First-principles data

SiC (silicon carbide) (P63mc), Mg replacing Si at an edge-type threading dislocation with an a-type Burgers vector, 4H, Burgers vector b = 1/3⟨11-20⟩, dislocation line ∥ [0001], (1-100) glide plane, most stable core found, one defect every 10.1 Å along the dislocation | HSE06 on r²SCAN geometries (remark: the same calculation in r2SCAN missed its lab check in Si; may not be converged with the cell's size; a better reconstructed core would probably bind less) | dislocation binding energy for a Fermi level 0.97 eV above the valence band maximum, positive if attractive: 4.63 eV | dislocation binding energy for a Fermi level 1.89 eV above the valence band maximum, positive if attractive: 2.98 eV